Simulation summary

DSH predicts that RbC3O3 [C2/m] has a calculated gap between the highest occupied and lowest unoccupied levels of 2.893 eV.
HSE gives copper mercury iodide [P-42m] a calculated gap between the highest occupied and lowest unoccupied levels of 1.412 eV.
CAM-B3LYP gives a neutral Sn-on-Zn antisite (site 1 of 2) in N4SiSnZn2 [I-4] (supercell of 40 atoms) a calculated gap between the highest occupied and lowest unoccupied levels of 2.986 eV.
SCAN gives a neutral As-on-Ga antisite (site 2 of 5) in As4Ga5InSb2 [P3m1] (supercell of 36 atoms) a calculated gap between the highest occupied and lowest unoccupied levels of 0.000 eV.
LDA gives Au replacing Cu in Ag2CuPTe4 [I-4] (1/4 substitution) a calculated gap between the highest occupied and lowest unoccupied levels of 0.037 eV.
HSE predicts that Bi replacing Se (8-fold site) in zirconium diselenide [P4/nmm] (1/16 substitution) has a calculated gap between the highest occupied and lowest unoccupied levels of 0.000 eV.
HSE gives Si replacing P (site 3 of 4) in Al3Ga4P7 [I-4m2] (14.3% Si doping) a calculated gap between the highest occupied and lowest unoccupied levels of 0.000 eV.
rev-vdW-DF2 gives a neutral H vacancy (site 1 of 2) in H3I3N2 [P21/m] (supercell of 32 atoms) a calculated gap between the highest occupied and lowest unoccupied levels of 0.194 eV.
r²SCAN+D3(BJ)-ATM predicts that Ti replacing Zr in PdSiZr [Pnma] (1/8 substitution) has a calculated gap between the highest occupied and lowest unoccupied levels of 0.000 eV.
GGA-PBEsol gives BeSb2 [C2/c] a calculated gap between the highest occupied and lowest unoccupied levels of 0.076 eV.
r²SCAN predicts that a neutral In vacancy (site 6 of 7) in In7As3Sb4 [Cm] (42-atom cell) has a calculated gap between the highest occupied and lowest unoccupied levels of 0.000 eV.
evGW0@r²SCAN predicts that a neutral S vacancy in barite (barium sulfate) (supercell of 48 atoms) has a calculated gap between the highest occupied and lowest unoccupied levels of 5.117 eV.
HSE predicts that a neutral Ge-on-Si antisite (next to 4 Ge) in SnSiGe2 [Pm] (32-atom cell) has a calculated gap between the highest occupied and lowest unoccupied levels of 0.072 eV.
GGA-PBEsol gives a neutral B vacancy (site 3 of 4) in AsB4P3 [P3m1] (supercell of 32 atoms) a calculated gap between the highest occupied and lowest unoccupied levels of 0.000 eV.
HSE gives Si substituting for Al (site 2 of 4) in Ga2Al4AsSb5 [P3m1] (1 in 16) a calculated gap between the highest occupied and lowest unoccupied levels of 0.000 eV.
DD-r²SCANH gives Cs3CuF6 [P-1] a calculated gap between the highest occupied and lowest unoccupied levels of 6.833 eV and a max. atomic spin moment ms of 1.443 μB.
r²SCAN gives In4Ga2B2As7N [P1] (close pair) a calculated gap between the highest occupied and lowest unoccupied levels of 0.000 eV.
HSE predicts that In replacing Mg (site 3 of 3) in Cd2Mg3S8Zn3 [Pm] (1/6 substitution) has a calculated gap between the highest occupied and lowest unoccupied levels of 0.000 eV.
r²SCAN0 gives P replacing Se (site 2 of 2) in Ba5SSe4 [Immm] (1/20 substitution) a calculated gap between the highest occupied and lowest unoccupied levels of 2.378 eV, a total spin magnetic moment of the cell of 1 μB and a max. atomic spin moment ms of 0.329 μB.
r²SCAN+D3(BJ) gives Te replacing As in Al6AsN3P2 [Pm] (1/4 substitution) a calculated gap between the highest occupied and lowest unoccupied levels of 0.000 eV.
r²SCAN gives Pb substituting for In (site 2 of 5) in In5GaP4Sb2 [Cm] (1 in 15) a calculated gap between the highest occupied and lowest unoccupied levels of 0.000 eV.
PBEsol+SOC predicts that Bi replacing Cu in copper(I) oxide [Pn-3m] (1/16 substitution) has a calculated gap between the highest occupied and lowest unoccupied levels of 0.000 eV.
PBEsol+D3(BJ) gives a neutral In vacancy (4-fold site) in barium indate [Pmm2] (supercell of 36 atoms) a calculated gap between the highest occupied and lowest unoccupied levels of 0.000 eV.
r²SCAN predicts that Cu2GeTe4Tl2 [Fmm2] has a calculated gap between the highest occupied and lowest unoccupied levels of 0.106 eV.